Computed values

HSE06@PBE predicts that rhombohedral Pb2SnHfO6 (R3m, #160) (-3% uniaxial strain along [11-20]) (remark: doubtful: the step to a band edge, which was taken from another method's bands, may not hold here) has a computed band gap of 4.40 eV.

PET-OMat-S (machine-learned potential) predicts that monoclinic CoCdSb2S2 (Pm, #6) (-2% biaxial strain in the (001) plane) has a volume of 20.7 Å3/atom.